Calculated properties

According to PET-OMat-S (machine-learned potential), Fe4Co3MnB4 [Amm2] has a volume per atom of 9.0 Å3/atom.